Formula; System; Theory; Remark; Result
an N dangling bond (backed by three Ga) with S in place of the N near the interface of SiO2 on the polar faces of GaN; 1.1 Å into the GaN from interface 2, the N face, (000-1), of GaN against SiO2; DFT-r2SCAN; "one site in one model; one charge is only metastable; the carrier is trapped on other atoms nearby; the same calculation in HSE06 missed its lab check"; transition level above valence band of GaN (+1/0) -0.06 eV
N dangling bond backed by two Si, with the N replaced by S, near the interface of Si3N4 on polar GaN; 2.5 Å into the amorphous Si3N4 from interface 2, the N face, (000-1), of GaN against Si3N4; HISS; "one site in one model; a metastable level in HSE06; the same calculation in HSE06 missed its lab check"; "transition level above valence band of GaN (+2/+1) 1.78 eV; transition level above valence band of GaN (+1/0) 1.78 eV"
C on Ga's site with added H near the interface of Al2O3 on GaN(0001); 1.3 Å into the GaN from interface 1, the Ga face, (0001), of GaN against Al2O3; HISS; "one site in one model; a metastable level in HSE06; the passivant doesn't stay bonded at the defect; the same calculation in HSE06 missed its lab check"; transition level above valence band of GaN (+1/0) 1.54 eV
interface-adjacent O interstitial in the Al2SiO5/GaN(0001) heterostructure; 1.3 Å into the amorphous Al2SiO5 from interface 2, the N face, (000-1), of GaN against Al2SiO5, bonded to 2 Al + 1 Si at charge +2, bonded to 3 Al at charge -2; DFT-HSE06; "one site in one model; includes a wider rearrangement of the stack; the defect moves or rebonds away from this site; its depth differs with its charge; this method missed its lab check"; "transition level above valence band of GaN (0/-2) 1.72 eV; transition level below conduction band of GaN (0/-2) 1.49 eV; transition level above valence band of amorphous Al2SiO5 (0/-2) 2.65 eV; transition level below conduction band of amorphous Al2SiO5 (0/-2) 3.07 eV"